Computed values

formula  symmetry  case  theory  result
In3Al3P2As4  C222  As-site S, 6.25% S doping  r²SCAN  lattice constant a 5.832 Å; lattice constant b 17.36 Å; lattice constant c 5.830 Å; mean distance from the doped site to its 4 nearest neighbours 2.558 Å; change in volume per atom 0.087 %
orthorhombic CaTiO3  Pnma  Ca-site Co, 1/8 substitution  GGA-PBEsol  lattice constant a 5.460 Å; lattice constant b 7.585 Å; lattice constant c 5.319 Å; mean distance from the doped site to its 8 nearest neighbours 2.368 Å; change in volume per atom 0.002 %
CsPbInCl6  P312  Sn substituting for Pb, 1 in 6  GGA-PBEsol  lattice constant a 7.113 Å; lattice constant c 7.412 Å; mean distance from the doped site to its 6 nearest neighbours 2.831 Å; change in volume per atom -0.233 %
ZnS  Cm  Zn-site Si (site 2 of 5), 1/15 substitution  HSE  lattice constant a 6.659 Å; lattice constant b 3.812 Å; lattice constant c 16.13 Å; mean distance from the doped site to its 4 nearest neighbours 2.480 Å; change in volume per atom 0.679 %
TaW3Se5Te3  Pm  -  r2SCAN+rVV10  lattice constant a 5.928 Å; lattice constant b 3.427 Å; lattice constant c 13.53 Å
KErS2  R-3m  Pb substituting for Er, 1 in 7  GGA-PBEsol  lattice constant a 3.996 Å; lattice constant c 21.68 Å; mean distance from the doped site to its 6 nearest neighbours 2.789 Å; change in volume per atom 0.817 %
YCuOSe  P4/nmm  Cu-site Zn, 1/8 substitution  r²SCAN  lattice constant a 3.883 Å; lattice constant c 8.851 Å; mean distance from the doped site to its 8 nearest neighbours 2.686 Å; change in volume per atom 1.894 %
Ba4N2HBr  R-3m  -  HSE  lattice constant a 4.070 Å; lattice constant c 44.45 Å